Calculated properties

HSE06 on r²SCAN geometries predicts that an O atom (bonded to 1 Ga and 2 Zn; 2.97 Å from the defect) at interstitial H (charge +1; as a hydroxyl; nearest metals Ga at 2.4 Å, Zn at 2.5 Å, Zn at 2.6 Å, Ga at 2.8 Å and Ga at 3.1 Å) in amorphous oxide of Ga and Zn in the atomic ratio 2:1 (remark: such values missed their lab check; a learned potential made the glass) has a C_Q(¹⁷O) of 5.42 MHz.

LAK on r²SCAN geometries gives an O atom (bonded to 4 In at 2.10 to 2.54 Å) in In2O3 in the amorphous state (defect-free, melt-quenched sample 5) (remark: such values missed their lab check; a learned potential made the glass) a C_Q(¹⁷O) of 3.14 MHz.

r2SCAN meta-GGA predicts that an O atom (bonded to 2 In and 1 Ga; 3.68 Å from the defect) at interstitial H (charge +1; as a hydroxyl; nearest metals Zn at 2.4 Å, In at 2.6 Å, In at 2.7 Å, Zn at 2.9 Å and Zn at 3.0 Å) in amorphous InGaZnO_x (In/Ga/Zn molar ratio 1/1/2) (remark: such values missed their lab check; a learned potential made the glass; the sign means little, as η is near 1) has a C_Q(¹⁷O) of 3.93 MHz and an EFG asymmetry parameter η of 0.95.

LAK on r²SCAN geometries predicts that an O atom (bonded to 2 In and 2 Ga at 1.85 to 2.25 Å) in amorphous oxide of In and Ga in the atomic ratio 1:2 (defect-free, melt-quenched sample 4) (remark: such values missed their lab check; a learned potential made the glass) has a C_Q(¹⁷O) of 1.83 MHz.

LAK on r²SCAN geometries predicts that an O atom (bonded to 1 In and 2 Ga; 3.58 Å from the defect) at an O vacancy with one H 2.1 Å away (charge -1; as H on metal; the missing O was bonded to 2 In and 1 Ga; the metals nearest to the vacant site are Ga at 1.6 Å, In at 2.0 Å, In at 2.2 Å, In at 3.7 Å and Ga at 3.7 Å) in amorphous oxide of In and Ga in the atomic ratio 1:1 (remark: such values missed their lab check; a learned potential made the glass; it may ionize in a larger cell; metals trap two of the electrons, and in HSE06 such forms are almost never as stable as charge +1) has a C_Q(¹⁷O) of 4.74 MHz.

HSE06 on r²SCAN geometries predicts that an O atom (bonded to 2 In and 2 Ga; 3.54 Å from the defect) at interstitial H (charge -1; as H on metal; nearest metals In at 1.8 Å, In at 2.0 Å, In at 2.1 Å, Ga at 3.2 Å and In at 3.5 Å) in amorphous oxide of In and Ga in the atomic ratio 2:1 (remark: such values missed their lab check; a learned potential made the glass; usually not the lowest form at this charge) has a C_Q(¹⁷O) of 3.30 MHz.

LAK on r²SCAN geometries gives an O atom (bonded to 3 Ga; 3.46 Å from the defect) at an O vacancy (charge 0; the missing O was bonded to 3 Ga; nearest metals Ga at 1.6 Å, Ga at 1.7 Å, Ga at 2.1 Å, Zn at 2.8 Å and Ga at 3.0 Å) in amorphous oxide of Ga and Zn in the atomic ratio 5:1 (remark: such values missed their lab check; a learned potential made the glass) a C_Q(¹⁷O) of 4.03 MHz.

r2SCAN meta-GGA predicts that an O atom (bonded to 1 In and 3 Zn; 3.15 Å from the defect) at interstitial H (charge +1; as a hydroxyl; nearest metals Zn at 2.5 Å, Zn at 2.5 Å, Zn at 2.5 Å, In at 2.7 Å and In at 2.8 Å) in amorphous oxide of In and Zn in the atomic ratio 1:1 (remark: such values missed their lab check; a learned potential made the glass; includes a lasting rearrangement of the glass) has a C_Q(¹⁷O) of -2.10 MHz and an EFG asymmetry parameter η of 0.38.

r2SCAN meta-GGA predicts that an O atom (bonded to 3 Ga; 2.84 Å from the defect) at interstitial H (charge -1; as H on metal; nearest metals Ga at 1.6 Å, Ga at 2.9 Å, In at 3.4 Å, In at 3.4 Å and Ga at 3.5 Å) in amorphous oxide of In and Ga in the atomic ratio 1:5 (remark: such values missed their lab check; a learned potential made the glass; usually not the lowest form at this charge) has a C_Q(¹⁷O) of 6.66 MHz and an EFG asymmetry parameter η of 0.22.

r2SCAN meta-GGA gives an O atom (of a hydroxyl; neighbours Zn at 2.00 Å (which has 5 O), Zn at 2.03 Å (4 O), Zn at 2.04 Å (3 O); H at 0.996 Å; 1.0 Å from the defect) at interstitial H (charge -1; as a hydroxyl; nearest metals Zn at 2.2 Å, Ga at 2.5 Å, Zn at 2.5 Å, Zn at 2.7 Å and Ga at 3.0 Å) in amorphous oxide of Ga and Zn in the atomic ratio 1:1 (remark: such values missed their lab check; a learned potential made the glass; metals trap two of the electrons) a C_Q(¹⁷O) of -3.88 MHz and an EFG asymmetry parameter η of 0.86.

HSE06 on r²SCAN geometries gives an O atom (bonded to 3 In; 3.84 Å from the defect) at interstitial H (charge -1; as a hydroxyl; nearest metals Zn at 2.4 Å, Zn at 2.5 Å, Zn at 2.5 Å, Zn at 2.6 Å and In at 3.0 Å) in amorphous In-Zn oxide (In:Zn = 2:1) (remark: such values missed their lab check; a learned potential made the glass; it may ionize in a larger cell; metals trap two of the electrons, and in HSE06 such forms are almost never as stable as charge +1) a C_Q(¹⁷O) of 4.71 MHz.

r2SCAN meta-GGA gives an O atom (bonded to 1 In and 2 Zn; to 2 In and 2 Zn without the defect; 2.34 Å from the defect) at interstitial H (charge -1; as a hydroxyl; nearest metals Ga at 2.4 Å, Zn at 2.5 Å, In at 2.6 Å, Zn at 2.8 Å and Zn at 2.8 Å) in amorphous InGaZnO_x (In/Ga/Zn molar ratio 1/3/2) (remark: such values missed their lab check; a learned potential made the glass; metals trap two of the electrons, and in HSE06 such forms are almost never as stable as charge +1) a C_Q(¹⁷O) of 5.27 MHz and an EFG asymmetry parameter η of 0.21.

LAK on r²SCAN geometries gives an O atom (bonded to 1 In and 2 Ga at 1.83 to 2.10 Å) in amorphous InGaZnO_x (In/Ga/Zn molar ratio 2/3/1) (defect-free, melt-quenched sample 4) (remark: such values missed their lab check; a learned potential made the glass) a C_Q(¹⁷O) of 5.14 MHz.

r²SCAN with semicore states predicts that an O atom (bonded to 2 Ga and 2 Zn at 1.89 to 2.20 Å) in amorphous Ga-Zn oxide (Ga:Zn = 1:2) (defect-free, quenched sample 5) (remark: such values missed their lab check; a learned potential made the glass) has a C_Q(¹⁷O) of 2.03 MHz.

LAK on r²SCAN geometries gives an O atom (bonded to 1 In, 1 Ga and 2 Zn at 1.84 to 2.22 Å) in amorphous InGaZnO_x (In/Ga/Zn molar ratio 2/1/3) (defect-free, melt-quenched sample 6) (remark: such values missed their lab check; a learned potential made the glass) a C_Q(¹⁷O) of -2.31 MHz.

HSE06 on r²SCAN geometries gives an O atom (bonded to 1 In, 1 Ga and 1 Zn; 3.94 Å from the defect) at an O vacancy holding one H (charge -1; as H on metal; the missing O was bonded to 3 In; nearest metals In at 1.9 Å, In at 2.0 Å, In at 2.4 Å, In at 3.0 Å and Ga at 3.5 Å) in amorphous InGaZnO_x (In/Ga/Zn molar ratio 3/2/1) (remark: such values missed their lab check; a learned potential made the glass; metals trap two of the electrons, and in HSE06 such forms are almost never as stable as charge +1) a C_Q(¹⁷O) of 4.84 MHz.

HSE06 on r²SCAN geometries predicts that an O atom (bonded to 1 In and 2 Ga; 2.78 Å from the defect) at an O vacancy with one H 2.2 Å away (charge -1; as H on metal; the missing O was bonded to 1 In, 1 Ga and 2 Zn; the metals nearest to the vacant site are Ga at 1.7 Å, Zn at 1.8 Å, Zn at 2.3 Å, In at 2.4 Å and Zn at 2.9 Å) in amorphous InGaZnO4 quenched at 3 K/ps (remark: such values missed their lab check; a learned potential made the glass; metals trap two of the electrons, and in HSE06 such forms are almost never as stable as charge +1) has a C_Q(¹⁷O) of 4.42 MHz.

r²SCAN with semicore states predicts that an O atom (bonded to 4 In at 2.14 to 2.39 Å) in amorphous In-Zn oxide (In:Zn = 5:1) (defect-free, quenched sample 5) (remark: such values missed their lab check; a learned potential made the glass) has a C_Q(¹⁷O) of 1.25 MHz.

r2SCAN meta-GGA predicts that an O atom (bonded to 2 Ga and 1 Zn; to 1 In, 2 Ga and 1 Zn without the defect; 1.93 Å from the defect) at an O vacancy (charge +2; the missing O was bonded to 1 In and 3 Ga; nearest metals Ga at 2.1 Å, Ga at 2.2 Å, Ga at 2.3 Å, In at 2.5 Å and Ga at 3.1 Å) in amorphous InGaZnO_x (In/Ga/Zn molar ratio 1/4/1) (remark: such values missed their lab check; a learned potential made the glass; includes a lasting rearrangement of the glass) has a C_Q(¹⁷O) of 5.25 MHz and an EFG asymmetry parameter η of 0.52.

LAK on r²SCAN geometries gives an O atom (of a hydroxyl; neighbours Zn at 2.06 Å (which has 4 O), In at 2.16 Å (5 O), In at 2.30 Å (6 O); H at 1.019 Å; 1.02 Å from the defect) at interstitial H (charge +1; as a hydroxyl; nearest metals Zn at 2.3 Å, Zn at 2.4 Å, In at 2.6 Å, In at 2.8 Å and In at 2.9 Å) in amorphous In-Zn oxide (In:Zn = 1:3) (remark: such values missed their lab check; a learned potential made the glass; the sign means little, as η is near 1) a C_Q(¹⁷O) of -3.62 MHz and an EFG asymmetry parameter η of 0.74.

LAK on r²SCAN geometries gives an O atom (bonded to 2 In and 1 Zn at 1.94 to 2.25 Å) in amorphous oxide of In and Zn in the atomic ratio 1:5 (defect-free, melt-quenched sample 6) (remark: such values missed their lab check; a learned potential made the glass) a C_Q(¹⁷O) of -2.38 MHz.

r2SCAN meta-GGA gives an O atom (bonded to 1 Ga and 2 Zn; to 1 Ga and 3 Zn without the defect; 2.63 Å from the defect) at interstitial H (charge -1; as a hydroxyl; nearest metals Ga at 2.4 Å, Ga at 2.6 Å, Ga at 2.6 Å, Zn at 2.7 Å and Zn at 2.8 Å) in amorphous In-Ga-Zn oxide (In:Ga:Zn = 1:1:4) (remark: such values missed their lab check; a learned potential made the glass; it may ionize in a larger cell; metals trap two of the electrons, and in HSE06 such forms are almost never as stable as charge +1; includes a lasting rearrangement of the glass) a C_Q(¹⁷O) of 3.82 MHz and an EFG asymmetry parameter η of 0.33.

LAK on r²SCAN geometries gives an O atom (bonded to 1 Ga and 3 Zn; 3.05 Å from the defect) at an O vacancy (charge +2; the missing O was bonded to 1 Ga and 2 Zn; nearest metals Zn at 2.0 Å, Zn at 2.7 Å, Ga at 2.7 Å, Zn at 2.8 Å and Zn at 3.0 Å) in amorphous Ga-Zn oxide (Ga:Zn = 1:5) (remark: such values missed their lab check; a learned potential made the glass; includes a lasting rearrangement of the glass) a C_Q(¹⁷O) of 1.71 MHz.

HSE06 on r²SCAN geometries predicts that an O atom (bonded to 2 In and 1 Zn; 2.99 Å from the defect) at an O vacancy with one H 2.7 Å away (charge -1; as H on metal; the missing O was bonded to 2 In and 2 Zn; the metals nearest to the vacant site are In at 1.7 Å, Zn at 1.9 Å, In at 2.0 Å, Zn at 2.7 Å and Ga at 3.6 Å) in amorphous InGaZnO_x (In/Ga/Zn molar ratio 5/1/6) (remark: such values missed their lab check; a learned potential made the glass; it may ionize in a larger cell; metals trap two of the electrons, and in HSE06 such forms are almost never as stable as charge +1) has a C_Q(¹⁷O) of 4.44 MHz.